Simulation summary

| Compound | Space group | Case | Method | Remark | Result |
|---|---|---|---|---|---|
| amorphous InGaZnO4 (cooled at 270 K/ps) | - | O atom (neighbours Ga at 1.80 Å (which has 4 O), Zn at 1.94 Å (4 O), In at 2.12 Å (5 O)), defect-free, quenched sample 2 | HSE06 ΔSCF on r2SCAN geometries | not checked against measurements; a learned potential made the glass | O 1s chemical shift in binding energy, referenced to the average of all O sites in the defect-free film 0.14 eV |
| non-crystalline In–Ga–Zn oxide with [In]:[Ga]:[Zn] = 3:1:2 | - | O atom (of a hydroxyl; neighbours In at 2.21 Å (which has 6 O), In at 2.21 Å (5 O), In at 2.21 Å (6 O); H at 0.999 Å; 1.0 Å from the defect) at interstitial H (charge +1; as a hydroxyl; nearest metals Ga at 2.4 Å, In at 2.6 Å, In at 2.6 Å, Zn at 2.7 Å and In at 2.8 Å) | r2SCAN ΔSCF | a learned potential made the glass; without the cell's charged background, about 0.2 eV higher per unit of positive charge | O 1s chemical shift in binding energy, referenced to the average of all O sites in the defect-free film 1.23 eV |
| monoclinic HZO (HfZrO$_4$) | Pc, No. 7 | substitutional Zn on the Hf site, polar orthorhombic phase, Hf and Zr in alternate (001) planes, charge -2, atom: O with 1 Zn at 2.10 Å, 2 Zr at 2.13 to 2.22 Å and 1 Hf at 2.21 Å, 2.1 Å from the defect | r2SCAN ΔSCF | such values missed their lab check | O 1s BE shift referenced to the same crystallographic site in the pristine host -0.67 eV; O 1s core-level binding energy shift relative to the average over O sites in the perfect crystal -0.46 eV; initial-state term of ΔE$_B$(O 1s) (defective minus perfect crystal, same site) -0.54 eV; ΔE$_B$(O 1s) due to final-state effects (vs. the same site in the pristine host) -0.13 eV |
| α-quartz silica | P3$_2$21, No. 154 | complex formed by substitutional Ge on the Si site and substitutional N on the O site, charge -1, atom: O with 1 Si at 1.60 Å and 1 Ge at 1.79 Å, 1.8 Å from the defect | HSE06 ΔSCF on r2SCAN geometries | such values missed their lab check | change in oxygen 1s binding energy from its perfect-crystal value -1.77 eV |
| hexagonal lanthana | P$\bar{3}$m1, No. 164 | substitutional Al on the La site, charge 0, atom: O with 5 La at 2.40 to 2.84 Å, 3.6 Å from the defect | r2SCAN ΔSCF | such values missed their lab check | O 1s BE shift referenced to the same crystallographic site in the pristine host -0.26 eV; O 1s core-level binding energy shift relative to the average over O sites in the perfect crystal -0.52 eV; initial-state term of ΔE$_B$(O 1s) (defective minus perfect crystal, same site) -0.34 eV; ΔE$_B$(O 1s) due to final-state effects (vs. the same site in the pristine host) 0.08 eV |
| SiO2 on the polar faces of GaN | - | O atom (bonded to 3 Si at 1.72 to 1.81 Å; 4.6 Å from the defect's centre; 3.0 Å into the amorphous SiO2 from the interface at the Ga face (0001) of GaN) at an O vacancy (charge +2; 1.2 Å into the amorphous SiO2 from the interface at the Ga face (0001) of GaN) in a stack | PBEsol ΔSCF on HSE06 geometries | atoms' shifts narrowly missed their lab check; one small model of the interface; atoms move off their sites | O 1s chemical shift from the average binding energy in the bulk-like region of the amorphous SiO$_2$ in the absence of the defect 2.40 eV; initial-state contribution to the O 1s core-level shift relative to the mean line position inside defect-free amorphous SiO$_2$ 2.93 eV; O 1s binding energy shift arising from final-state effects, relative to the average line inside the amorphous SiO$_2$ in the absence of the defect -0.53 eV |
| baddeleyite-type hafnia | - | interstitial B atom, charge -1, atom: O with 1 B at 1.41 Å and 3 Hf at 2.12 to 2.27 Å, 1.4 Å from the defect | PBEsol ΔSCF on r2SCAN geometries | such values missed their lab check | O 1s BE shift referenced to the same crystallographic site in the pristine host 1.56 eV; O 1s core-level binding energy shift relative to the average over O sites in the perfect crystal 1.32 eV |
| monoclinic gallium(III) oxide | - | interstitial C atom, charge +2, atom: O with 1 C at 1.31 Å and 1 Ga at 1.99 Å, 1.3 Å from the defect | HSE06 ΔSCF on r2SCAN geometries | such values missed their lab check | O 1s BE shift referenced to the same crystallographic site in the pristine host 3.25 eV; O 1s core-level binding energy shift relative to the average over O sites in the perfect crystal 3.01 eV |